Calculated properties

Task: estimate the r2SCAN meta-GGA result for YPdSn (space group P-62m).
Answer: R at λ = 450 nm 45 %, R at λ = 550 nm 47 %, R at λ = 633 nm 53 % and R at λ = 650 nm 55 %

Task: estimate the r2SCAN+SOC result for MoCr2MnAl2 (space group P4mm).
Answer: magneto-crystalline anisotropy energy density K_MCA -0.18 MJ/m³, magnetocrystalline anisotropy (MCA) -0.032 meV per magnetic atom and total spin magnetisation (μ₀M_spin) 0.16 T